PBE0-D3(BJ)/SMD//B3LYP-D4 gives the aqueous oxidation of the Si-Si bond of SiF2-Si on an edge of a ten-atom cage cut from silicon and capped with H, as on a (100) face (a cluster model of silicon) by HO2⁻ (3 further explicit waters, etchant at 1 mol/L, multistep oxidation) (remark: this method missed its lab check) a G(reactant complex) − G(separated reactants) at 25 °C of 36.3 kJ/mol, a Gibbs free energy of the intermediate (adduct) relative to the separated reactants at 25 °C of -33.8 kJ/mol, a ΔG‡ of TS2 for Si–O formation with Si–Si cleavage, O–O cleavage and H transfer at 25 °C, measured from the separated reactants of -25.0 kJ/mol and a G_rel of the product complex (25 °C, reference: infinitely separated reactants) of -538.4 kJ/mol.
ωB97M-V/C-PCM//B3LYP-D4 gives Si–N bond cleavage by HF together with H3O⁺ in the silicon nitride cluster model SiF3-NHSi(OH)3 in aqueous solution (microsolvated by 3 additional H2O, c(preassociated etchant) = 1 mol/L, associative path) (remark: this method missed its lab check) a G(reactant complex) − G(separated reactants) at 25 °C of 30.4 kJ/mol, a Gibbs free energy of the first transition state (Si-F bond formation and H transfer) relative to the separated reactants at 25 °C of 44.6 kJ/mol, a ΔG(INT1, adduct) at 25 °C relative to separated reactants of 37.6 kJ/mol, a G_rel of the 2nd TS (H transfer, 25 °C, reference: reactants at infinite separation) of 45.6 kJ/mol, a relative free energy at 25 °C of the adduct formed as the second intermediate, with the sum of the isolated reactants set to zero of -16.0 kJ/mol and a ΔG‡ of TS3 for Si–O formation with H transfer at 25 °C, measured from the separated reactants of -0.8 kJ/mol.